Calculated properties

* tellurium-I, +2% biaxial (0001) strain at constant perpendicular cell length: r2SCAN+D4 lowest q = 0 optical phonon frequency ν_opt (minus sign if imaginary) 82.29 1/cm
* BaAg2S2 [P-3m1, no. 164]: PET-OMAD-S+D3(BJ) (machine-learned potential) arithmetic mean of the Voigt and Reuss shear moduli 18.55 GPa, Young's modulus E in the Hill approximation 50.98 GPa, C11 104.2 GPa, C12 50.88 GPa, C13 47.49 GPa, C33 106.4 GPa